At the r2SCAN meta-GGA level, lanarkite-type lead oxymolybdate shows a m_h* (harmonic average over directions) of 1.960 m0.

According to r2SCAN meta-GGA, a neutral Se-on-S antisite defect (next to 1 Cd and 3 Hg) in trigonal Cd4Hg2S3Se3 (space group #156) (36-atom simulation cell, with respect to the elemental phases) has a formation energy E_f of -0.04 eV.

At the r2SCAN meta-GGA level, the (100) face of orthorhombic TaW (space group #65) (film thickness 9.7 Å) shows a workfunction of 3.97 eV.

At the DFT (PBEsol) level, an atomically thin sheet of Hf2O3S3Sn shows a ⟨d_NN⟩ of 2.196 angstrom, a z_max − z_min of the atomic positions of 3.259 angstrom, a unit-cell edge length a of 3.369 angstrom, a cell length b of 17.78 angstrom, an average distance from S to its 3 nearest neighbors of 2.543 angstrom and an average distance from O to its 3 nearest neighbors of 2.117 angstrom.